Computed values

La atom dissolved interstitially in amorphous Ti35Al15N50, initially placed in the largest voids and relaxed, averaged over sites | PBEsol on r2SCAN geometries (remark: the same calculation in r2SCAN missed its lab check; a learned potential made the glass; single hops understate the barrier to diffusion) | smallest single-jump activation barrier 2.03 eV
K atom dissolved interstitially in amorphous Ta39Al14N47, initially placed in the largest voids and relaxed, averaged over sites | DFT (r2SCAN) (remark: this method missed its lab check; a learned potential made the glass; single hops understate the barrier to diffusion) | smallest single-jump activation barrier 2.97 eV | E_sol at the saddle point of the easiest hop, referenced to bulk K 4.89 eV
Bi atom dissolved interstitially in amorphous W36Si14N50, initially placed in the largest voids and relaxed, averaged over sites | PBEsol on r2SCAN geometries (remark: the same calculation in r2SCAN missed its lab check; a learned potential made the glass; a lower path may be missing; the glass settled further at some sites; single hops understate the barrier to diffusion) | smallest single-jump activation barrier 2.23 eV
Pt atom dissolved interstitially in amorphous W39Si23N38, initially placed in the largest voids and relaxed, averaged over sites | PBEsol on r2SCAN geometries (remark: the same calculation in r2SCAN missed its lab check; a learned potential made the glass; single hops understate the barrier to diffusion) | smallest single-jump activation barrier 1.54 eV | E_sol at the saddle point of the easiest hop, referenced to bulk Pt 1.49 eV
In atom dissolved interstitially in amorphous Ta50N32O18, initially placed in the largest voids and relaxed, averaged over sites | PBEsol on r2SCAN geometries (remark: the same calculation in r2SCAN missed its lab check; a learned potential made the glass; some hops don't start from their lowest state; single hops understate the barrier to diffusion) | smallest single-jump activation barrier 2.24 eV | E_sol at the saddle point of the easiest hop, referenced to bulk In 3.85 eV
Zr atom dissolved interstitially in amorphous TaC, initially placed in the largest voids and relaxed, averaged over sites | DFT (r2SCAN) (remark: this method missed its lab check; a learned potential made the glass; the glass settled further at some sites; single hops understate the barrier to diffusion) | smallest single-jump activation barrier 2.67 eV
Ag atom dissolved interstitially in amorphous Ni50Ta50, initially placed in the largest voids and relaxed, averaged over sites | RPBE on r2SCAN geometries (remark: the same calculation in r2SCAN missed its lab check; a learned potential made the glass; single hops understate the barrier to diffusion) | smallest single-jump activation barrier 1.70 eV
Re atom dissolved interstitially in amorphous W64B20N16, initially placed in the largest voids and relaxed, averaged over sites | DFT (r2SCAN) (remark: this method missed its lab check; a learned potential made the glass; other atoms move most in some hops; single hops understate the barrier to diffusion) | smallest single-jump activation barrier 2.18 eV | E_sol at the saddle point of the easiest hop, referenced to bulk Re 2.96 eV
Ge atom dissolved interstitially in amorphous Ta40W35Si25, initially placed in the largest voids and relaxed, averaged over sites | DFT (r2SCAN) (remark: this method missed its lab check; a learned potential made the glass; the glass settled further at some sites; single hops understate the barrier to diffusion) | smallest single-jump activation barrier 1.46 eV
Zn atom dissolved interstitially in amorphous Ru46W28N26, initially placed in the largest voids and relaxed, averaged over sites | DFT (r2SCAN) (remark: this method missed its lab check; a learned potential made the glass; the glass settled further at some sites; single hops understate the barrier to diffusion) | smallest single-jump activation barrier 1.35 eV
V atom dissolved interstitially in amorphous Ru50Ti50, initially placed in the largest voids and relaxed, averaged over sites | PBEsol on r2SCAN geometries (remark: the same calculation in r2SCAN missed its lab check; a learned potential made the glass; other atoms move most in some hops; single hops understate the barrier to diffusion) | smallest single-jump activation barrier 1.13 eV
P atom dissolved interstitially in amorphous ZrB2, initially placed in the largest voids and relaxed, averaged over sites | RPBE on r2SCAN geometries (remark: the same calculation in r2SCAN missed its lab check; a learned potential made the glass; other atoms move most in some hops; single hops understate the barrier to diffusion) | smallest single-jump activation barrier 1.26 eV | E_sol at the saddle point of the easiest hop, referenced to bulk P 1.35 eV
Ge atom dissolved interstitially in amorphous Ta4N5, initially placed in the largest voids and relaxed, averaged over sites | PBEsol on r2SCAN geometries (remark: the same calculation in r2SCAN missed its lab check; a learned potential made the glass; other atoms move most in some hops; some hops end in hardly any well; single hops understate the barrier to diffusion) | smallest single-jump activation barrier 2.01 eV
Bi atom dissolved interstitially in amorphous W4N, initially placed in the largest voids and relaxed, averaged over sites | PBEsol on r2SCAN geometries (remark: the same calculation in r2SCAN missed its lab check; a learned potential made the glass; the glass settled further at some sites; single hops understate the barrier to diffusion) | smallest single-jump activation barrier 1.94 eV | E_sol at the saddle point of the easiest hop, referenced to bulk Bi 4.96 eV
Nb atom dissolved interstitially in amorphous Cu50Zr50, initially placed in the largest voids and relaxed, averaged over sites | DFT (r2SCAN) (remark: this method missed its lab check; a learned potential made the glass; other atoms move most in some hops; single hops understate the barrier to diffusion) | smallest single-jump activation barrier 0.77 eV
an extra Be atom in amorphous W2C, relaxed from the largest voids, mean over sites | PBEsol on r2SCAN geometries (remark: the same calculation in r2SCAN missed its lab check; a learned potential made the glass; the glass settled further at some sites; single hops understate the barrier to diffusion) | smallest single-jump activation barrier 1.54 eV | E_sol at the saddle point of the easiest hop, referenced to bulk Be 1.09 eV
Be atom dissolved interstitially in amorphous Ti35Al15N50, initially placed in the largest voids and relaxed, averaged over sites | DFT (r2SCAN) (remark: this method missed its lab check; a learned potential made the glass; the glass settled further at some sites; other atoms move most in some hops; single hops understate the barrier to diffusion) | smallest single-jump activation barrier 0.83 eV | E_sol at the saddle point of the easiest hop, referenced to bulk Be 0.85 eV